sublimation Al2(NHtBu)2(NMe2)4(s) → Al2(NHtBu)2(NMe2)4(g), molecular crystal, SG P21/c, 2 f.u./primitive cell by rev-vdW-DF2 (remark: this method missed its lab check on differences between like compounds; this functional's sublimation energies depend on the pseudopotentials) => static energy of sublimation ΔE_sub, phonons and molecular vibrations excluded 135.4 kJ/mol, estimated sublimation enthalpy ΔH_sub at 298 K (static ΔE_sub − 2RT) 130.5 kJ/mol, ΔE (crystal → unrelaxed gas-phase molecules) 136.8 kJ/mol, molecular relaxation energy (gas-phase minimum minus isolated molecule at its crystal geometry) -1.4 kJ/mol
β-silicon nitride, silicon-site arsenic (AsSi), overall spin moment 1 μB when the defect charge is -2, 0 μB when it is -3 by hybrid DFT (HSE06) (remark: it has rearranged away from the named sites; one charge is never the lowest (negative U); such barriers missed their lab check, and real ones can be far lower) => height of the crossing point above the initial-state minimum in the configuration coordinate diagram, electron capture at q = -2 0.01 eV, Marcus barrier for electron capture in charge state -2 0.01 eV
gas-phase dissociative electron attachment e⁻ + MoCp(OH)2 → Mo(OH)2⁻ + Cp by PBE0-D3(BJ)//ωB97X-D3(BJ) (remark: not checked against measurements; a ground state's spin is unsure) => thermodynamic threshold (T = 0 K) 2.78 eV
gas-phase encounter complex of Si(OCH3)3(CH2CH2CH3) and Si(O)(OSiH3)3 leading to Si(OCH3)3(CH2CH2CH2) and Si(OH)(OSiH3)3, doublet; second reactant: a molecular model of a non-bridging oxygen, which is an Si-O radical; surface modeled: silica by ωB97M-V//ωB97X-D3(BJ) (remark: not checked against measurements) => enthalpy relative to the separated reactants at 298 K -42.5 kJ/mol
H-precovered Si0.5Ge0.5(001)-(2×1), reaction site excepted, reaction Ge2H6(g) → GeH3* + GeH3* (dissociative adsorption) at the two atoms of one dimer (bare Si and bare Si), surface cell area 2.46 nm² by rev-vdW-DF2//r²SCAN+rVV10 (remark: not checked against measurements; one random arrangement of the alloy) => pre-reaction adsorption energy, negative when bound -0.50 eV, overall reaction energy, from the separated reactants to the product -2.38 eV
H-covered Si(110), reaction CH3(g) + H* → CH4(g) (abstraction by a radical) at a surface Si atom, 1.25 nm² cell by RPBE//r²SCAN+rVV10 (remark: not checked against measurements) => reactant Ead (negative for exothermic adsorption) 0.06 eV, final-state energy with the by-product desorbed, referenced to the isolated reactants -1.32 eV, energy of reaction with all products still adsorbed, relative to the isolated reactants -1.27 eV, energy change on desorption of the product molecule (adsorbed → gas) -0.05 eV
bare Ru(0001), band of the symmetric Ru-F stretch of F bonded to three Ru (one mode per cell) at the reacting site before the step F* + H* → HF (earlier: HF dissociates at a bond to H), 1.0 nm² cell by r²SCAN+rVV10 (remark: such values missed their lab check in r2SCAN+rVV10) => harmonic normal-mode frequency 376 1/cm, harmonic frequency of the deuterated isotopologue (D replacing H) 376 1/cm
polar Pca2₁ phase of ZrO2 with 3.12 cat.% Be and compensating vacancies on 1.56% of O sites, at zero stress, single quasirandom Zr31BeO63 supercell without domain walls, tensor axes: 1 long axis, 3 along P (P = 0 in fluorite) by hybrid DFT (HSE06) (remark: not checked against measurements) => second-order elastic constant C11 319 GPa, second-order elastic constant C22 369 GPa, second-order elastic constant C33 362 GPa, second-order elastic constant C23 111 GPa, second-order elastic constant C13 98 GPa, second-order elastic constant C12 128 GPa
interstitial C at the coincidence interface of Si-terminated CoSi2(111) with N-terminated wurtzite AlN(000-1), 1.10 nm² of interface per solute atom, surface cell ratio 9:13, relative rotation 13.9°, residual AlN strain 0.7% / 0.7% by DFT (r2SCAN) (remark: this method missed its lab check; an idealized interface, with no sites tried inside the AlN; the conductor would break within itself first) => Rice-Wang ΔW_sep per solute, solute retained on the cleaved CoSi2 surface (< 0 embrittling) 0.96 eV, change in work of separation per unit area, solute on the CoSi2 fracture surface 0.14 J m⁻²
clean InN(0001) surface with indium adatoms in a (2×2) arrangement, neutral C atom on N's site, surface cell area 1.30 nm² by r²SCAN+rVV10 (remark: this method missed its lab check; its electronic state is in doubt; the polar slab has an unscreened field) => segregation energy from the sixth to the fourth atomic layer, negative if favourable -0.21 eV
bare m-HfO2(-111) surface, ordered monolayer of the thiol C18H38S (R-SH → RS* + H*, R = octadecyl, H* on a surface anion) by r²SCAN+rVV10 on rev-vdW-DF2 geometries (remark: this kind of calculation missed its lab check; at one density or more, protons moved, so the layer isn't quite the equation's product) => molecular surface concentration (2.29 or 4.58, whichever has the lower energy per molecule) 2.29 molecules/nm²
the gas-phase reaction SiH3(NH2) → SiH3 + NH2 by ωB97M(2)//PBE0-D3(BJ) (remark: not checked against measurements) => bond dissociation enthalpy, ΔH_298 433.6 kJ/mol
α-cristobalite SiO2(101) with 4.9 single silanols per nm², O atom (in C9H17HfN2O3; bonded to O and C; accepting an H bond from O) of the adsorbed product of the step O-Hf(C5H5)(NMe2)2* + O3 → O-Hf(C5H5)(NMe2)(NMeCH2-OOOH)* (earlier: HfCp(NMe2)3 binds at O-H and loses NMe2 as HNMe2), coverage 0.61 per nm² by PBEsol ΔSCF on r²SCAN+rVV10 geometries (remark: not checked against measurements; the product may have lower forms; less sure, as electrons probably drifted into a level that the hole pulls down) => O 1s binding energy minus that of O bonded to O in gaseous O3 -2.56 eV
dissociation of adsorbed SiClF into adsorbed SiF and Cl on the Si/Ti-terminated Ti5Si3(0001) surface by rev-vdW-DF2 (remark: the program warned about an electronic state; the barrier may be too low, as DFT didn't follow the whole path) => length of the breaking Si-Cl bond in the transition state 2.89 Å, modulus of the imaginary harmonic frequency of the transition structure on a rigid slab 15 1/cm, q_Bader(ads) at the TS -1.06 e, zero-point energy contribution to the forward activation barrier -0.02 eV
amorphous phosphosilicate with a 1:8 phosphorus-to-silicon atom ratio (represented by Si32P4O74), reaction P=O + H2O → P(OH)-OH of one molecule with one P=O bond, for the bond with the lowest-lying transition state identified by PBE0-D3(BJ) on r²SCAN+rVV10 geometries (remark: barely checked against measurements; the glass is a bond-switching model; probably about 0.2 eV too low, to judge by coupled cluster on molecules) => barrier to reaction from the molecule's energetically most favourable state beside the bond 1.32 eV
reaction P2* → 2 P* on Ru/Si-terminated CsCl-type RuSi(110) by harmonic transition-state theory on optB88-vdW//rev-vdW-DF2 (remark: the same calculation in rev-vdW-DF2 missed its lab check on barriers) => log10 of the forward rate constant in s⁻¹ at 200 °C 8.3, log10 of the forward rate constant in s⁻¹ at 300 °C 9.1, log10 of the forward rate constant in s⁻¹ at 400 °C 9.6, lg(k_rev/s⁻¹) at 300 °C, site-normalised, unit coverages 9.1
an isolated pair of neutral Pd and Ta atoms, lowest electronic state found, positive if the Ta end is positive by scalar-relativistic r²SCAN => dipole moment at a separation of 0.4 Å -0.73 D, dipole moment at a separation of 0.45 Å 0.52 D, dipole moment at a separation of 0.5 Å 1.20 D, dipole moment at a separation of 0.6 Å 2.98 D, dipole moment at a separation of 0.7 Å -0.23 D, dipole moment at a separation of 0.8 Å 2.62 D
H-containing amorphous SiBCN (8 at.% H, simulated as Si28B24N54C8H10), one CO molecule, at one cell's bottleneck, in a ring of 3 Si, 4 B, 1 C and 6 N atoms, centred 1.56 Å from the nearest atom of the undisturbed glass, closest contact O to H 1.86 Å, at the transition state by r²SCAN+rVV10 (remark: the glass is a bond-switching model; for the intact gas, which may also react with the glass) => highest harmonic frequency from the guest-only partial Hessian 2090 1/cm, harmonic wavenumber ν̃ of the 2nd highest guest mode in a rigid glass matrix 400 1/cm, guest harm. vib. freq. (3rd highest, glass fixed) 310 1/cm, 4th highest harmonic vibrational wavenumber of the guest in the rigid glass 240 1/cm, 5th highest harmonic vibrational wavenumber of the guest in the rigid glass 200 1/cm
neutral Ne atom interacting with a neutral V atom in vacuum, lowest-energy state found, with respect to the isolated atoms by scalar-relativistic Hartree-Fock (remark: not checked against measurements) => interaction potential at an internuclear distance of 2.6 Å 0.351 eV
180° domain boundary on (11-20) in wurtzite AlP, armchair-oriented inversion boundary by LDA on r²SCAN+rVV10 geometries (remark: not checked against measurements) => σDW 244.6 mJ/m², domain-wall migration barrier per unit area 236.8 mJ/m²
Si DB backed by three C atoms near the 4H-SiC(0001)/Al2O3 interface, 0.8 Å into the 4H-SiC from interface 1, the Si face, (0001), of 4H-SiC against Al2O3, total charge +1, reaction: Si-H + H in a bond of the channel → bare Si + H2 by DFT (r2SCAN) (remark: one path at one site in one model; an end point may not be fully relaxed; more than one step, with one saddle converged; the path dips below its end; the same calculation in HSE06 missed its lab check) => backward barrier 0.50 eV
reaction RuHCl3(g) → RuCl3(g) + H(g) by ωB97M-V//ωB97X-D3(BJ) (remark: not checked against measurements; a ground state's spin is unsure) => bond cleavage energy at 0 K 2.33 eV
monoclinic HZO (Pc, No. 7), hydrogen–silicon defect pair (H_i–Si_Hf), polar orthorhombic phase, Hf and Zr in alternate (001) planes, charge -1, C1 symmetry, local vibrational mode: the 3rd highest of 6, a bend or wag of H across its bond to Si by HSE06 at r²SCAN's lattice => mode frequency (harmonic) 946 1/cm
non-defective Al–O bond near the a-Al2O3/In2O3(001) (bixbyite) interface, 0.4 Å into the amorphous Al2O3 from interface 1, total charge 0, reaction: Al-O + H2O → Al-OH + H-O by hybrid DFT (HSE06) (remark: one path at one site in one model; the bonds that change differ from those named; an end point may not be fully relaxed; not checked against measurements) => transition-state energy relative to the isolated neutral site and gas-phase H2O 1.58 eV, final-state energy on the reaction path, measured from the unreacted neutral site and isolated H2O 0.65 eV
gaseous CuH(hfac)⁻, singlet, anion of: (hexafluoroacetylacetonato)hydridocopper by ωB97X-D3(BJ) => ZPE correction 1.956 eV
pristine Mo(110), reaction Mo(MeCp)(CO)2(NO) → O* + C8H7MoNO2* (Mo(MeCp)(CO)2(NO) = dicarbonyl(methylcyclopentadienyl)(nitrosyl)molybdenum) at a full inhibitor layer of butanethiol (bound by BuSH → C4H9S* + ½ H2; 5.9 per nm²), less one molecule per cell,, surface cell area 1.54 nm², p = 10 Pa by transition-state theory on rev-vdW-DF2//r²SCAN+rVV10 (remark: not checked against measurements; from a constrained structure, not a true saddle; the inhibitors move aside, over an unknown barrier; the rate leaves out the wait in a deeper state, so may be far too fast; the top may be a constrained point on the way into the layer; with estimated vibrations) => activation energy of the reaction from the adsorbed state, from the local Arrhenius slope at 250 °C 1.17 eV, log10 of the surface reaction rate constant relative to the adsorbed state, k in s⁻¹, T = 250 °C 0.8, decadic logarithm of the reverse reaction rate constant, k in s⁻¹, at 250 °C -31.7, log10 of the reactive sticking coefficient at 250 °C -14.8
4H-silicon carbide, silicon-site chromium (CrSi), 4H polytype, charge -2, spin 2, on the quasi-cubic site of Si, about C3v symmetry, nucleus: Si with 4 C at 1.83 to 1.92 Å, 3.09 Å from the atom with the most spin, mean of 3 alike by DD-PBE0 on HSE06 geometries => Voronoi atomic spin population ρ 0.033 electrons
orthorhombic Y3Ge4 (Cmcm, No. 63), crystal structure from r²SCAN, cell edges a, b, c in order of increasing length by DFT-PBEsol => ρ₀λ product along a (constant mean free path approximation) 23.6 ×10⁻¹⁶ Ω m², (ρ₀λ)_b, constant mean free path 37.6 ×10⁻¹⁶ Ω m², (ρ₀λ)_c, constant mean free path 26.8 ×10⁻¹⁶ Ω m², resistivity-mean free path product ρλ in the constant-λ approximation (from the orientationally averaged conductivity) 28.2 ×10⁻¹⁶ Ω m²
MgNi2-type Zn2Nb, at the r2SCAN equilibrium geometry by r²SCAN + Boltzmann transport with a constant mean free path (remark: not checked against measurements) => transverse orbital magnetoresistance ratio averaged over three axes for field times mean free path of 100 T nm 2.4 %, transverse orbital magnetoresistance ratio averaged over three axes for field times mean free path of 1000 T nm 66 %, orbital magnetoresistance with field parallel to current (average of three axes, B times mean free path = 100 T nm) 0.56 %, orbital magnetoresistance with field parallel to current (average of three axes, B times mean free path = 1000 T nm) 9.1 %
gas-phase reaction BCl3(SMe2) → BCl3 + Me2S by ωB97M-V//PBE0-D3(BJ) (remark: this method missed its lab check) => bond dissociation enthalpy, ΔH_298 64.5 kJ/mol, Gibbs free energy of reaction at 298 K and 1 bar 16 kJ/mol, Gibbs free energy of reaction at 500 K and 1 bar -17 kJ/mol, Gibbs free energy of reaction at 700 K and 1 bar -49 kJ/mol
gaseous GaMeBr2, name: dibromo(methyl)gallium by ωB97X-D3(BJ) => stockholder (Hirshfeld) charge on Ga 0.47 e, sum of Hirshfeld atomic charges over the CH3 ligand -0.09 e, Hirshfeld charge per Br atom -0.19 e
MoSi2 (I4/mmm), randomly placed P atoms on Si sites, 5.8 per 100 lattice sites, or 9% of the Si sites by r²SCAN on PBEsol geometries => approximate relative contribution of molybdenum to the PDOS at EF 70 %, approximate relative contribution of silicon to the PDOS at EF 24 %, approximate relative contribution of phosphorus to the PDOS at EF 5 %